With r²SCAN, we obtain for Ba2NdSbO6 (space group R-3) a formation energy from the elements of -2.86 eV/atom. Calculations on Cr2B (space group I4/mcm, No. 140) with revTPSS yield a formation energy from the elements of -0.41 eV/atom. Calculations on orthorhombic LuAlO3 with HSE yield a formation energy from the elements of -3.43 eV/atom. Calculations on alpha-MoO3 (space group Pnma) with r2SCAN+D4 yield a formation energy from the elements of -2.07 eV/atom. In the lab, it shows a formation enthalpy of -746.1 kJ/mol (298 K).